Calculated properties

Within DFT (r2SCAN), InScY2 (space group Imm2, orthorhombic) is found to have a states at the Fermi level of 0.94 per eV per atom.
Within DFT (r2SCAN), SnInMgCa (space group Pmmm, orthorhombic) is found to have a resistivity times mean free path along worst axis of 15.1 ×10⁻¹⁶ Ω m².
CuMn2P3O12 (space group P-1, triclinic) was studied in r2SCAN+U, where its hole mass (at 19° from the normal to the ac plane) equals 16 m_e and its hole mass (at 17° from [1−1−1]) equals 33 m_e.
Within r2SCAN+rVV10, YInGeS4 (space group P21) is found to have an elastic constant (C46) of 1.1 GPa.